DFT results

Compound & Symmetry & Functional & Spectral width of the indefinite-permittivity range [eV] & Mean imaginary part of the interband dielectric function from 800 to 2500 nm \\
\hline
Sr3Mg9Zn2 & Immm & r2SCAN & 0.00 & 46 \\
NbNiCuZn & P4mm & r2SCAN & 0.00 & 41 \\
Y2Pt4AuSi3 & P-4m2 & r2SCAN & 0.00 & 32 \\
Zr6NiIr5 & Immm & r2SCAN & 0.00 & 46 \\
ScMgNi & I4mm & r2SCAN & 0.00 & 27 \\
Sc2Au4ZnAl & R-3m & r2SCAN & 0.00 & 34 \\
Mg5Ga2Bi & I4/mcm & r2SCAN & 0.00 & 39 \\
La2Ni3Zn5 & P-4m2 & r2SCAN & 0.00 & 46 \\
LaPd3Zn2 & P6/mmm & r2SCAN & 0.00 & 37 \\
LaSi3 & Cmcm & r2SCAN & 0.00 & 33 \\
Pd2ZnIn2 & P-3m1 & r2SCAN & 0.00 & 17 \\
SrIn5Ga2 & Immm & r2SCAN & 0.00 & 58 \\
Sc4NiRh & C2/c & r2SCAN & 0.00 & 36 \\
NbNi5Zn2 & I4/mmm & r2SCAN & 0.00 & 37 \\
K3La2ThS6 & C2/m & r²SCAN+rVV10 & 0.00 & 0.89 \\
Mg4NiPd2 & R-3m & r2SCAN & 0.00 & 34 \\
BaNiRuAs2 & I-4m2 & r2SCAN & 0.00 & 19 \\
Sr3Zn7Al2 & R-3m & r2SCAN & 0.00 & 52 \\
Ca3Ag2Zn9 & Immm & r2SCAN & 0.00 & 48 \\
Cu4Zn5Al & C2/m & r2SCAN & 0.00 & 49 \\
Ti4InC2Bi & P-6m2 & r2SCAN & 0.00 & 35 \\
LaAgAl4 & C2/m & r2SCAN & 0.00 & 55 \\
Zn2InGa4 & Immm & r2SCAN & 0.00 & 81 \\
Sr4IrZn3 & Pmm2 & r2SCAN & 0.00 & 30 \\